As2Sb2Se3Te3, ultrathin sheet
functional: GGA-PBEsol
computed minimum direct band gap: 0.551 eV

HfTiSiGeO8 (I-4m2)
functional: GGA-PBE
remark: doubtful
electron effective mass: 4.41 mₑ

MoSiC2 (P6_3mc)
functional: LDA
bulk modulus B: 232 GPa

TmNi3Ga2 (P6/mmm)
functional: GGA-PBE
lattice parameter a: 8.852 Å
c lattice constant: 3.927 Å